Computed values

We ran rev-vdW-DF2 on I substituting for one Si atom at a depth of 0.5 Å in Si-terminated tetragonal MoSi2(112) (I does not stay on-site when relaxed) (remark: this method missed its lab check on pure metals) and found that its E_f(I_Si) vs. HI(g) − 0.5 H2(g) and solid Si is -0.67 eV and its seg. energy (ref. like site at depth 4.4 Å, negative favors this site) is -4.26 eV.
We ran RPBE on rescaled rev-vdW-DF2 geometries on one Sb atom filling a single Ti vacancy 1.0 Å beneath the Si-terminated (111) facet of TiSi2 (C54) (unit cell with a < b < c, Sb leaves the site during geometry optimization) (remark: the same calculation in rev-vdW-DF2 missed its lab check on pure metals; the clean surface is partly reconstructed) and found that its energy change on replacing one titanium atom with antimony drawn from gaseous SbH3 less 3/2 H2, the removed atom going to solid titanium is 0.95 eV and its seg. energy (ref. like site at depth 4.7 Å, negative favors this site) is -2.99 eV.
We ran BEEF-vdW on rescaled rev-vdW-DF2 geometries on Ta in place of one Mo atom 2.1 Å below the Mo(110) surface (remark: the same calculation in rev-vdW-DF2 missed its lab check on pure metals) and found that its substitution energy E_sub (Ta on the Mo site, elemental solid reference states) is -0.51 eV and its seg. energy (ref. like site at depth 4.4 Å, negative favors this site) is 0.03 eV.